Relaxed structures from a DFT study of a Si vacancy near the interface of pseudomorphic Ge on Si(001)

They can include metastable forms and reference structures, such as a clean host or a free molecule. Learned potentials proposed many of the starting structures, and made any amorphous part.

A periodic cell (Ge240Si239, charge -1, net moment 1 μB), relaxed in HSE06:
479
Lattice="12.174 12.174 0 -12.174 12.174 0 0 0 33.8162" pbc="T T T"
Ge -0.607 1.827 0.7
Ge 3.044 3.045 0.702
Ge -1.825 5.48 0.701
Ge 1.827 6.698 0.702
Ge -6.696 7.914 0.701
Ge 5.478 7.915 0.701
Ge -3.043 9.131 0.7
Ge 9.13 9.132 0.702
Ge 0.609 10.349 0.701
Ge -7.913 11.566 0.702
Ge 4.261 11.567 0.7
Ge -4.261 12.783 0.701
Ge 7.914 12.783 0.701
Ge -0.609 14 0.702
Ge 3.043 15.218 0.701
Ge -5.478 16.436 0.701
Ge 6.696 16.436 0.701
Ge -1.826 17.653 0.702
Ge 1.825 18.871 0.701
Ge 0.609 22.523 0.701
Ge 0 0.001 2.168
Ge -1.216 3.653 2.166
Ge 2.435 4.872 2.168
Ge -6.087 6.088 2.166
Ge 6.086 6.088 2.166
Ge -2.434 7.306 2.167
Ge 1.218 8.524 2.168
Ge -7.304 9.74 2.168
Ge 4.869 9.741 2.166
Ge -3.652 10.956 2.166
Ge 8.521 10.957 2.168
Ge -0.001 12.174 2.168
Ge -8.521 13.393 2.168
Ge 3.651 13.392 2.167
Ge -4.869 14.609 2.166
Ge 7.304 14.61 2.166
Ge -1.218 15.826 2.168
Ge 2.433 17.044 2.166
Ge -2.435 19.479 2.168
Ge 1.217 20.696 2.168
Ge -3.042 3.044 3.625
Ge 0.608 4.264 3.629
Ge 4.261 5.481 3.629
Ge -4.261 6.698 3.627
Ge -0.609 7.915 3.629
Ge -9.131 9.132 3.629
Ge 3.044 9.134 3.628
Ge -5.478 10.349 3.629
Ge 6.694 10.348 3.629
Ge -1.827 11.564 3.629
Ge 10.348 11.566 3.629
Ge -10.348 12.785 3.629
Ge 1.826 12.782 3.629
Ge -6.695 14.002 3.628
Ge 5.478 14 3.627
Ge -3.044 15.217 3.629
Ge 0.609 16.433 3.629
Ge 4.259 17.653 3.625
Ge -4.262 18.87 3.628
Ge -0.609 20.087 3.629
Ge 1.217 2.438 5.09
Ge -3.65 4.871 5.087
Ge 0 6.091 5.092
Ge 3.653 7.309 5.091
Ge -4.869 8.523 5.091
Ge 7.302 8.521 5.091
Ge -1.217 9.74 5.093
Ge -9.74 10.958 5.091
Ge 2.434 10.958 5.093
Ge -6.086 12.176 5.092
Ge 6.085 12.174 5.091
Ge -2.437 13.389 5.091
Ge 9.738 13.393 5.089
Ge 1.217 14.607 5.092
Ge -7.304 15.828 5.091
Ge 4.866 15.826 5.087
Ge -3.653 17.043 5.091
Ge -0.001 18.259 5.09
Ge 3.652 19.478 5.089
Ge -1.218 21.913 5.091
Ge 6.695 16.436 6.544
Ge -0.61 1.831 6.551
Ge 3.044 3.047 6.553
Ge -1.829 5.484 6.554
Ge 1.827 6.703 6.553
Ge -6.695 7.914 6.552
Ge 5.478 7.913 6.559
Ge -3.044 9.133 6.557
Ge 9.128 9.129 6.553
Ge 0.608 10.349 6.558
Ge -7.912 11.568 6.553
Ge 4.26 11.565 6.557
Ge -4.262 12.785 6.559
Ge 7.912 12.784 6.552
Ge -0.611 13.994 6.553
Ge 3.045 15.213 6.554
Ge -5.479 16.436 6.556
Ge -1.827 17.65 6.553
Ge 1.827 18.867 6.551
Ge 0.608 22.523 6.554
Ge -0.001 0.005 8.012
Ge -1.22 3.658 8.014
Ge 2.439 4.878 8.012
Ge -6.082 6.085 8.009
Ge 6.086 6.085 8.023
Ge -2.438 7.308 8.023
Ge 1.216 8.524 8.023
Ge -7.305 9.74 8.014
Ge 4.868 9.74 8.022
Ge -3.652 10.958 8.022
Ge 8.521 10.957 8.014
Ge 0 12.173 8.023
Ge -8.521 13.395 8.015
Ge 3.654 13.389 8.023
Ge -4.87 14.613 8.023
Ge 7.298 14.612 8.009
Ge -1.223 15.819 8.012
Ge 2.435 17.039 8.014
Ge -2.437 19.476 8.015
Ge 1.217 20.693 8.012
Ge -3.054 3.055 9.469
Ge 0.61 4.275 9.469
Ge 4.26 5.476 9.488
Ge -4.268 6.701 9.486
Ge -0.613 7.918 9.488
Ge -9.131 9.129 9.474
Ge 3.043 9.129 9.488
Ge -5.481 10.348 9.482
Ge 6.697 10.35 9.482
Ge -1.828 11.568 9.488
Ge 10.346 11.568 9.474
Ge -10.348 12.786 9.475
Ge 1.828 12.779 9.488
Ge -6.699 14.005 9.485
Ge 5.484 13.996 9.486
Ge -3.044 15.221 9.488
Ge 0.605 16.422 9.469
Ge 4.27 17.642 9.469
Ge -4.26 18.866 9.485
Ge -0.61 20.085 9.474
Ge 1.223 2.452 10.924
Ge -3.657 4.874 10.946
Ge 0 6.091 10.946
Ge 7.307 8.522 10.941
Ge -9.748 10.954 10.933
Ge -6.091 12.175 10.941
Ge 9.728 13.403 10.923
Ge 1.216 14.607 10.946
Ge 4.873 15.824 10.946
Ge -0.009 18.245 10.924
Ge 3.661 19.468 10.923
Ge -1.21 21.917 10.933
Ge 3.654 7.303 10.952
Ge -4.883 8.525 10.954
Ge -1.224 9.743 10.955
Ge 2.439 10.954 10.955
Ge 6.098 12.172 10.954
Ge -2.438 13.394 10.952
Ge -7.308 15.825 10.958
Ge -3.651 17.046 10.958
Ge -0.618 1.859 12.361
Ge 3.034 3.034 12.417
Ge -1.829 5.484 12.408
Ge 1.827 6.691 12.414
Ge -6.717 7.913 12.417
Ge 5.486 7.913 12.411
Ge -3.058 9.135 12.417
Ge 0.607 10.349 12.417
Ge -7.922 11.563 12.397
Ge 4.272 11.562 12.416
Ge -4.27 12.784 12.411
Ge 7.931 12.784 12.417
Ge -0.612 14.006 12.414
Ge 3.045 15.213 12.408
Ge -5.48 16.435 12.422
Ge 6.695 16.436 12.415
Ge -1.819 17.663 12.417
Ge 1.832 18.837 12.361
Ge -3.036 21.309 12.396
Ge 0.608 22.523 12.405
Ge -0.014 0.047 13.813
Ge 1.23 20.65 13.813
Ge -1.215 3.657 13.865
Ge 2.437 4.866 13.88
Ge -2.439 7.308 13.873
Ge 1.226 8.521 13.876
Ge -7.344 9.743 13.874
Ge 4.896 9.739 13.88
Ge -3.682 10.958 13.881
Ge 8.558 10.954 13.874
Ge -0.011 12.176 13.876
Ge -8.547 13.366 13.874
Ge 3.654 13.389 13.873
Ge -4.89 14.598 13.883
Ge 7.314 14.61 13.877
Ge -1.222 15.832 13.88
Ge 2.43 17.04 13.865
Ge -6.069 18.272 13.882
Ge 6.075 18.261 13.878
Ge -2.412 19.505 13.874
Ge -3.026 3.031 15.34
Ge 0.613 4.24 15.34
Ge 4.273 5.48 15.333
Ge -4.266 6.693 15.333
Ge -0.605 7.909 15.332
Ge 3.061 9.135 15.332
Ge -5.521 10.342 15.338
Ge 6.736 10.355 15.338
Ge -1.846 11.562 15.332
Ge 10.409 11.551 15.329
Ge -10.385 12.731 15.331
Ge 1.82 12.789 15.332
Ge -6.73 13.98 15.338
Ge 5.481 14.004 15.333
Ge -3.058 15.217 15.333
Ge 0.602 16.457 15.34
Ge 4.241 17.667 15.34
Ge -4.23 18.891 15.338
Ge -0.574 20.139 15.33
Ge 2.98 21.321 15.33
Ge 1.198 2.394 16.799
Ge -3.64 4.866 16.793
Ge 0.027 6.085 16.794
Ge 3.727 7.328 16.797
Ge -4.891 8.516 16.797
Ge 7.496 8.588 16.809
Ge -1.225 9.736 16.794
Ge -10.234 10.791 16.818
Ge 2.44 10.962 16.794
Ge -6.282 12.109 16.81
Ge 6.107 12.181 16.797
Ge -2.512 13.369 16.797
Ge 9.784 13.375 16.798
Ge 1.188 14.612 16.793
Ge -7.314 15.819 16.799
Ge 4.855 15.831 16.793
Ge -3.644 17.052 16.799
Ge 0.018 18.303 16.799
Ge 3.605 19.496 16.799
Ge -0.726 22.08 16.817
Si -1.8 5.449 18.2
Si 1.871 6.705 18.189
Si -6.729 7.915 18.194
Si 5.593 7.955 18.184
Si -3.054 9.117 18.194
Si 0.608 10.349 18.192
Si -8.212 11.465 18.183
Si 4.27 11.58 18.193
Si -4.378 12.742 18.184
Si 7.944 12.782 18.194
Si -0.656 13.993 18.19
Si -9.147 15.198 18.193
Si 3.015 15.248 18.199
Si -5.479 16.436 18.191
Si 6.695 16.435 18.194
Si -1.811 17.674 18.193
Si -2.747 21.405 18.182
Si -0.561 1.691 18.253
Si 1.776 19.006 18.254
Si -1.191 3.592 19.532
Si 2.443 4.864 19.541
Si -2.43 7.286 19.541
Si 1.23 8.522 19.54
Si -7.383 9.727 19.548
Si 4.902 9.753 19.54
Si -3.686 10.945 19.54
Si 8.599 10.97 19.548
Si -0.014 12.175 19.541
Si -8.588 13.355 19.548
Si 3.646 13.412 19.541
Si -4.897 14.596 19.54
Si 7.316 14.608 19.541
Si -1.226 15.834 19.541
Si 2.407 17.105 19.531
Si -6.061 18.276 19.54
Si 6.075 18.263 19.541
Si -2.37 19.517 19.548
Si 1.131 20.953 19.497
Si 0.085 24.094 19.498
Si -3.029 3.038 20.901
Si 0.612 4.251 20.899
Si 4.273 5.484 20.889
Si -4.266 6.693 20.896
Si -0.604 7.91 20.895
Si 3.063 9.133 20.89
Si -5.525 10.346 20.883
Si 6.741 10.352 20.883
Si -1.847 11.564 20.89
Si 10.411 11.582 20.912
Si -10.405 12.758 20.911
Si 1.82 12.788 20.895
Si -6.73 13.976 20.882
Si 5.483 14.004 20.896
Si -3.057 15.213 20.889
Si 0.604 16.447 20.899
Si 4.245 17.659 20.9
Si -4.227 18.895 20.882
Si -0.551 20.113 20.911
Si 2.98 21.288 20.912
Si -4.889 8.523 22.244
Si -1.224 9.739 22.246
Si 2.441 10.959 22.246
Si 6.106 12.174 22.244
Si -7.311 15.819 22.241
Si -3.646 17.053 22.241
Si 1.213 2.427 22.262
Si -3.65 4.867 22.252
Si 0.001 6.081 22.251
Si 3.658 7.305 22.251
Si 7.317 8.527 22.255
Si -9.735 10.958 22.272
Si -6.1 12.171 22.256
Si -2.44 13.393 22.251
Si 9.753 13.391 22.264
Si 1.216 14.616 22.251
Si 4.867 15.831 22.251
Si 0.004 18.27 22.263
Si 3.638 19.48 22.264
Si -1.221 21.913 22.272
Si -0.608 1.835 23.627
Si 3.041 3.045 23.611
Si -1.827 5.48 23.612
Si 1.828 6.695 23.607
Si -6.704 7.91 23.614
Si 5.485 7.915 23.606
Si -3.056 9.132 23.6
Si 9.134 9.133 23.626
Si 0.608 10.349 23.601
Si -7.917 11.565 23.626
Si 4.273 11.565 23.6
Si -4.268 12.783 23.606
Si 7.921 12.787 23.614
Si -0.611 14.003 23.607
Si 3.044 15.218 23.612
Si -5.478 16.436 23.593
Si 6.696 16.436 23.61
Si -1.824 17.652 23.611
Si 1.826 18.862 23.627
Si 0.609 22.523 23.623
Si 0.001 0.003 24.977
Si -1.218 3.659 24.978
Si 2.437 4.872 24.969
Si -6.086 6.087 24.97
Si -2.44 7.309 24.963
Si 1.217 8.523 24.962
Si -7.302 9.738 24.975
Si 4.873 9.74 24.964
Si -3.655 10.957 24.964
Si 8.52 10.96 24.975
Si 0.001 12.175 24.962
Si -8.52 13.397 24.974
Si 3.658 13.389 24.963
Si -4.87 14.614 24.961
Si 7.304 14.61 24.97
Si -1.219 15.826 24.969
Si 2.437 17.039 24.978
Si -6.086 18.258 24.961
Si -2.436 19.475 24.974
Si 1.217 20.695 24.977
Si -3.046 3.047 26.331
Si 0.611 4.266 26.329
Si 4.263 5.481 26.324
Si -4.26 6.696 26.328
Si -0.611 7.916 26.32
Si -9.13 9.129 26.332
Si 3.044 9.132 26.32
Si -5.476 10.347 26.329
Si 6.695 10.35 26.329
Si -1.826 11.565 26.32
Si 10.348 11.568 26.332
Si -10.347 12.787 26.331
Si 1.829 12.782 26.32
Si -6.693 14.006 26.326
Si 5.479 14.002 26.328
Si -3.045 15.216 26.325
Si 0.607 16.431 26.329
Si 4.264 17.651 26.331
Si -4.263 18.866 26.326
Si -0.609 20.085 26.331
Si 1.218 2.439 27.687
Si -3.652 4.872 27.688
Si 0 6.092 27.683
Si 3.654 7.308 27.681
Si -4.867 8.522 27.686
Si 7.303 8.521 27.682
Si -1.217 9.741 27.68
Si -9.737 10.959 27.686
Si 2.436 10.957 27.68
Si -6.085 12.177 27.682
Si 6.086 12.176 27.686
Si -2.436 13.39 27.681
Si 9.739 13.394 27.687
Si 1.218 14.606 27.683
Si -7.302 15.83 27.685
Si 4.871 15.826 27.688
Si -3.653 17.042 27.685
Si 0 18.259 27.687
Si 3.654 19.478 27.688
Si -1.218 21.913 27.686
Si -0.608 1.829 29.044
Si 3.045 3.047 29.043
Si -1.824 5.48 29.043
Si 1.827 6.7 29.04
Si -6.694 7.914 29.044
Si 5.478 7.915 29.042
Si -3.041 9.131 29.042
Si 9.129 9.13 29.042
Si 0.609 10.349 29.038
Si -7.911 11.568 29.042
Si 4.26 11.567 29.042
Si -4.26 12.783 29.042
Si 7.913 12.784 29.044
Si -0.609 13.998 29.04
Si 3.043 15.217 29.043
Si -5.478 16.436 29.044
Si 6.696 16.436 29.045
Si -1.827 17.651 29.043
Si 1.827 18.869 29.044
Si 0.609 22.523 29.043
Si 0.001 0.001 30.4
Si -1.216 3.655 30.401
Si 2.436 4.873 30.399
Si -6.087 6.088 30.402
Si 6.087 6.089 30.4
Si -2.433 7.306 30.4
Si 1.219 8.524 30.398
Si -7.303 9.741 30.4
Si 4.87 9.741 30.399
Si -3.651 10.957 30.399
Si 8.522 10.957 30.4
Si 0 12.174 30.398
Si -8.52 13.393 30.399
Si 3.652 13.392 30.4
Si -4.869 14.609 30.4
Si 7.305 14.61 30.402
Si -1.217 15.825 30.399
Si 2.434 17.043 30.401
Si -2.435 19.478 30.399
Si 1.218 20.697 30.4
Si -3.042 3.045 31.76
Si 0.611 4.263 31.759
Si 4.261 5.481 31.758
Si -4.26 6.697 31.759
Si -0.607 7.915 31.758
Si -9.13 9.132 31.758
Si 3.044 9.132 31.758
Si -5.477 10.349 31.759
Si 6.696 10.349 31.759
Si -1.825 11.565 31.758
Si 10.348 11.566 31.758
Si -10.347 12.784 31.758
Si 1.825 12.783 31.758
Si -6.695 14.001 31.759
Si 5.478 14.001 31.759
Si -3.043 15.217 31.758
Si 0.608 16.435 31.759
Si 4.261 17.653 31.76
Si -4.261 18.871 31.759
Si -0.609 20.088 31.758
Si 1.219 2.436 33.111
Si -3.651 4.871 33.112
Si 0.001 6.089 33.112
Si 3.652 7.306 33.111
Si -4.87 8.522 33.112
Si 7.305 8.523 33.112
Si -1.217 9.74 33.111
Si -9.739 10.958 33.112
Si 2.434 10.958 33.111
Si -6.087 12.175 33.112
Si 6.087 12.175 33.112
Si -2.434 13.391 33.111
Si 9.74 13.392 33.112
Si 1.217 14.609 33.112
Si -7.304 15.828 33.111
Si 4.869 15.827 33.112
Si -3.652 17.044 33.111
Si -0.001 18.261 33.111
Si 3.652 19.48 33.112
Si -1.217 21.914 33.112
